DFT results

Q: What does r2SCAN+rVV10 give for the reaction Mg(C5H5)2(g) + NH2* → NH(MgC5H5)* + C5H6(g) (exchange with a surface group; the two bonds swap partners) at a surface Ga atom on otherwise uncovered (10-10) surface of Al0.25Ga0.75N (H bonded to a neighbouring N, A = 1.29 nm² per cell) (remark: one random arrangement of the alloy)?
A: The Mg-N bond length of the newly formed bond in the product is 2.06 Å.

Q: What does r2SCAN+rVV10 give for the reaction N-H* + MgCp2 → N-Mg(C5H5)* + CpH (first ligand exchange) on dimerized silicon (100)-(2×1) whose dimers each carry one hydrogen atom and one NH2 group, the latter always on the same side of the row (cell area 1.18 nm²)?
A: The length of the newly formed Mg–N bond in the product is 1.99 Å.

Task: estimate the r2SCAN+rVV10 result for the reaction N-H* + MgCp2 → N-Mg(C5H5)* + CpH (first ligand exchange) on AlN(10-10) with full NH2 coverage of the surface Al sites and full H coverage of the surface N sites (one per site) (0.93 nm² supercell).
Answer: Mg-N bond length of the newly formed bond in the product 2.12 Å